DFT results

Crystal, Space group, Case, Theory, Remark, Result
Cs3PS3, R3m, "neutral S vacancy, 28-atom cell, from the pure elements", HSE06 hybrid DFT, -, formation energy 2.43 eV
Al2BP2As, P3m1, "Se dopant on a P site (Se_P) (next to 1 B), 1 out of 18", vdW-DF-C09, doubtful: it includes the strain energy of another functional's geometry, substitution energy 0.73 eV